## Ag$_2$InSe$_2$S [Cc, monoclinic], In-site Ga, 1 in 6
DFT-PBEsol results
substitution energy: -0.21 eV

## PbGe$_4$O$_9$ [C2, monoclinic], neutral O vacancy defect (site 5 of 5), 28-atom cell, from the pure elements
DFT-HSE06 results
remark: doubtful: it includes the strain energy of another functional's geometry
formation energy: 3.47 eV

## Zr3ZnO [Cmcm], (110) surface, 6.5 Å film
DFT-PBEsol results
surface energy: 1.96 J/m2

## VPt12Zn3 [P4/mmm]
PET-OMat-S (machine-learned potential) results
elastic constant C44: 90.41 GPa
Poisson's ratio (Hill average): 0.347

## HfSe3 [P21/m], Re substituting for Se (site 1 of 3), 1 in 24
HSE06+D3(BJ) results
computed gap between filled and empty levels: 0.000 eV

## V$_2$W intermetallic [P6$_3$/mmc, hexagonal]
DFT-PBEsol results
elastic constant C33: 359.8 GPa
elastic constant C44: 100.5 GPa
Poisson's ratio (Hill average): 0.322
longitudinal speed of sound in a polycrystal: 5.800 km/s
transverse speed of sound in a polycrystal: 2.974 km/s
elastic Debye temperature: 413.0 K

## lanthanum chromium sulfide (LaCrS$_3$) [Pnma, orthorhombic], (001) surface plane, 19.4 Å film
GAM results
remark: doubtful: it includes the strain energy of another functional's geometry
surface energy: 0.56 J/m2

## Sc$_4$IrCo$_2$ intermetallic [R-3m, rhombohedral], (0001) surface plane, 14.2 Å film
optPBE-vdW results
density of states within about 0.2 eV of the Fermi level: 0.605 states/eV per atom

## Cd$_3$Zn$_3$S$_4$Se$_2$ [P-4m2, tetragonal], neutral Zn vacancy defect (next to 4 S), 24-atom cell, from the pure elements
MACE-MPA-0 (machine-learned potential) results
formation energy: 3.62 eV

## Pd$_6$Au$_4$MgAl intermetallic [Amm2, orthorhombic]
DFT-r2SCAN results
formation energy: -0.43 eV/atom

## barium indium gallium germanide (Ba$_2$InGa$_3$Ge$_4$) [P-4m2, tetragonal], In-site Zn, 1 in 4
DFT-r2SCAN results
lattice constant a: 4.849 Å
lattice constant c: 10.06 Å
mean distance from the doped site to its 4 nearest neighbours: 2.653 Å
change in volume per atom: -1.552 %

## WC-type HfS, (11-20) surface plane, 10.1 Å film
WC results
remark: doubtful: it includes the strain energy of another functional's geometry
surface energy: 2.14 J/m2

## scandium telluride (Sc$_3$Te$_4$) [Cmmm, orthorhombic], neutral Sc vacancy defect (site 2 of 2), 28-atom cell
r2SCAN+SOC results
density of states within about 0.4 eV of the Fermi level: 0.215 states/eV per atom

## beta-TiCu$_4$, (001) surface plane, 6.4 Å film
PBEsol+DMFT results
largest lasting moment of a d shell in the paramagnet: 0.231 μB
largest instantaneous moment of a d shell: 1.698 μB
mass enhancement of the quasiparticles: 1.162

## PbSn2HgTe4 [P2/m]
optPBE-vdW results
remark: doubtful: it includes the strain energy of another functional's geometry
formation energy: -0.24 eV/atom

## palladium nickel antimonide (Pd$_2$NiSb$_6$) [P-31m, trigonal]
MACE-MPA-0 (machine-learned potential) results
elastic constant C44: 52.56 GPa
Poisson's ratio (Hill average): 0.326
longitudinal speed of sound in a polycrystal: 3.908 km/s
transverse speed of sound in a polycrystal: 1.986 km/s
elastic Debye temperature: 229.8 K